Simulation summary

When a-Ti₀.₅₀Si₀.₅₀/Si interface model 23 with Ga_Si in plane 2 (site 1, 4 Si in the first shell) is calculated with HSE06+SOC, the segregation energy from the bulk is -0.618 eV and the shift of the electron barrier is 0.284 eV. We ran PET-MAD (a learned potential, unrelaxed) on In for Si in plane 2 (site 2, with 4 Si as neighbours) at a contact of amorphous Ti0.50Si0.50 on Si, sample 10 and found that its segregation energy from the bulk is -0.27 eV. When the As-for-Si substitution in layer 1 of wide a-Ti₀.₅₀Si₀.₅₀/Si interface sample 6 (site 5, NN: 1 Ti + 4 Si) is calculated with r2SCAN (VASP, relaxed), the segregation energy from the bulk is -0.452 eV, the shift of the electron barrier is -0.0671 eV and the volume added by the dopant is 0.641 Å³. When sample 4 of the a-Ti₀.₃₃(Si,Ge)0.67/Si₀.₅Ge₀.₅ contact stack with Ga in place of Si in the amorphous layer (site 8, coordination shell of 4 Ti, 3 Ge and 1 Si) is calculated with PET-MAD (a learned potential, unrelaxed), the segregation energy from the bulk is 0.261 eV.